First-principles data

[r2SCAN molecular dynamics] initially bare Mo(110), then modified (added S: 4.8 per nm²), recoil ejection of MoS from the surface, kick along the outward normal to the group MoS as a whole with ligands that it shared with its neighbours, which has 10 Mo-Mo, 1 Mo-S and 2 S-Mo bonds to the surface and whose Mo lies 1.74 Å below the highest atom, 0.84 nm² cell at 0 K, one trajectory after a recoil of 11.47 eV: force pulling the MoS back (at 131.94 fs) = 1.43 eV/Å, force pulling the MoS back (at 166.96 fs) = 0.80 eV/Å, force pulling the MoS back (at 208.21 fs) = 0.36 eV/Å